Computed values

Q: What does r2SCAN meta-GGA give for Ni₅Fe₂V (space group Fmm2)?
A: The vanadium 3d density of states at the Fermi energy per eV per vanadium atom is 1.11, the iron 3d density of states at the Fermi energy per eV per iron atom is 0.58 and the nickel 3d density of states at the Fermi energy per eV per nickel atom is 0.61.

Q: What does r2SCAN meta-GGA give for Np2O2S (space group P-3m1)?
A: The S quadrupolar coupling constant C_Q (absolute value) is 2.31 MHz and the max. NQR freq. (S) is 1.16 MHz.